Simulation summary

Task: estimate the r2SCAN ΔSCF on r2SCAN+rVV10 geometries result for a surface O atom (bonded to Si, and to Hf of the adsorbate; 0.4 Å below the adsorbate-free surface's top heavy atom) beside the adsorbed product of the step Hf-O-H* + Hf(NMe2)4 → Hf-O-Hf(NMe2)3* + HNMe2 (earlier: HfCl4 binds at O-H and loses Cl as HCl, then H2O replaces the grafted group's Cl with OH, releasing HCl (three times)) on α-cristobalite SiO2(101) surface with 4.9 single silanol groups per nm² (coverage 0.61 per nm²) (remark: its lab check passed, but had no case like this; the product may have lower forms).
Answer: O 1s binding energy (referenced to the vacuum level of the adsorbate-free surface, calibrated to one measured line) 537.00 eV, oxygen 1s core-electron binding energy shift (ΔCEBE) from the same level in the substrate -0.97 eV, O 1s CLS in the initial-state approximation, relative to the substrate peak -0.34 eV and core-hole screening contribution to the O 1s BE shift relative to the substrate signal -0.63 eV